{"formula": "amorphous 80SnO2-12SiO2-8ZnO (mol%)", "xc": "r²SCAN+rVV10", "remark": "a learned potential made the glass", "⟨Z*⟩ of O [e]": -2.02, "⟨Z*⟩ of Si [e]": 3.43, "⟨Z*⟩ of Sn [e]": 4.10, "⟨Z*⟩ of Zn [e]": 2.33}
{"formula": "amorphous Si51H49 (ρ = 1.760 g/cm³)", "xc": "r²SCAN+rVV10", "remark": "a learned potential made the glass", "⟨Z*⟩ of H [e]": -0.51, "⟨Z*⟩ of Si [e]": 0.49}
{"formula": "amorphous La88Si12 oxynitride with 18% N", "xc": "r²SCAN+rVV10", "remark": "a learned potential made the glass", "⟨Z*⟩ of La [e]": 4.00, "⟨Z*⟩ of N [e]": -3.18, "⟨Z*⟩ of O [e]": -2.62, "⟨Z*⟩ of Si [e]": 3.08}
{"formula": "amorphous 87SiO2-13P2O5 (mol%)", "xc": "r²SCAN+rVV10", "remark": "a learned potential made the glass", "⟨Z*⟩ of O [e]": -1.57, "⟨Z*⟩ of P [e]": 3.39, "⟨Z*⟩ of Si [e]": 3.31}
{"formula": "amorphous 90.5Ta2O5-9.5GeO2 (mol%)", "xc": "r²SCAN+rVV10", "remark": "a learned potential made the glass", "⟨Z*⟩ of Ge [e]": 3.94, "⟨Z*⟩ of O [e]": -2.48, "⟨Z*⟩ of Ta [e]": 6.23}
{"formula": "amorphous 38.9In2O3-27.8SnO2-26.4MgO-6.9SiO2 (mol%)", "xc": "r²SCAN+rVV10", "remark": "a learned potential made the glass", "⟨Z*⟩ of In [e]": 3.23, "⟨Z*⟩ of Mg [e]": 2.10, "⟨Z*⟩ of O [e]": -2.06, "⟨Z*⟩ of Si [e]": 3.25, "⟨Z*⟩ of Sn [e]": 3.93}
{"formula": "amorphous Ge25As14Te33Se28", "xc": "r²SCAN+rVV10", "remark": "a learned potential made the glass", "⟨Z*⟩ of As [e]": 0.94, "⟨Z*⟩ of Ge [e]": 2.23, "⟨Z*⟩ of Se [e]": -1.55, "⟨Z*⟩ of Te [e]": -0.77}
{"formula": "amorphous Ge32Sn14S54", "xc": "r²SCAN+rVV10", "remark": "a learned potential made the glass", "⟨Z*⟩ of Ge [e]": 2.41, "⟨Z*⟩ of S [e]": -2.24, "⟨Z*⟩ of Sn [e]": 3.16}
{"formula": "amorphous 50.3HfO2-38SiO2-6.1Al2O3-5.6Y2O3 (mol%)", "xc": "r²SCAN+rVV10", "remark": "a learned potential made the glass", "⟨Z*⟩ of Al [e]": 2.92, "⟨Z*⟩ of Hf [e]": 4.68, "⟨Z*⟩ of O [e]": -2.10, "⟨Z*⟩ of Si [e]": 3.44, "⟨Z*⟩ of Y [e]": 3.82}
{"formula": "amorphous Pb26Al17Bi12Te45 oxide", "xc": "r²SCAN+rVV10", "remark": "a learned potential made the glass", "⟨Z*⟩ of Al [e]": 2.96, "⟨Z*⟩ of Bi [e]": 4.06, "⟨Z*⟩ of O [e]": -2.17, "⟨Z*⟩ of Pb [e]": 3.06, "⟨Z*⟩ of Te [e]": 3.71}
{"formula": "amorphous Si0.78B0.13Ca0.09O1.581N0.176", "xc": "r²SCAN+rVV10", "remark": "a learned potential made the glass", "⟨Z*⟩ of B [e]": 2.07, "⟨Z*⟩ of Ca [e]": 2.35, "⟨Z*⟩ of N [e]": -1.93, "⟨Z*⟩ of O [e]": -1.66, "⟨Z*⟩ of Si [e]": 3.17}
{"formula": "amorphous 66In2O3·34Al2O3", "xc": "r²SCAN+rVV10", "remark": "a learned potential made the glass", "⟨Z*⟩ of Al [e]": 2.81, "⟨Z*⟩ of In [e]": 3.20, "⟨Z*⟩ of O [e]": -2.04}
{"formula": "amorphous Si74N17O9 (ρ = 2.383 g/cm³)", "xc": "r²SCAN+rVV10", "remark": "a learned potential made the glass", "⟨Z*⟩ of N [e]": -3.22, "⟨Z*⟩ of O [e]": -2.35, "⟨Z*⟩ of Si [e]": 1.03}
{"formula": "amorphous Al0.54B0.26Si0.2O0.64N0.64", "xc": "r²SCAN+rVV10", "remark": "a learned potential made the glass", "⟨Z*⟩ of Al [e]": 2.77, "⟨Z*⟩ of B [e]": 2.00, "⟨Z*⟩ of N [e]": -2.21, "⟨Z*⟩ of O [e]": -1.93, "⟨Z*⟩ of Si [e]": 3.18}
{"formula": "amorphous Si0.83Mg0.17O0.452N0.918", "xc": "r²SCAN+rVV10", "remark": "a learned potential made the glass", "⟨Z*⟩ of Mg [e]": 2.12, "⟨Z*⟩ of N [e]": -2.33, "⟨Z*⟩ of O [e]": -1.94, "⟨Z*⟩ of Si [e]": 3.21}
{"formula": "amorphous Si67H33 (ρ = 2.074 g/cm³)", "xc": "r²SCAN+rVV10", "remark": "a learned potential made the glass", "⟨Z*⟩ of H [e]": -0.60, "⟨Z*⟩ of Si [e]": 0.29}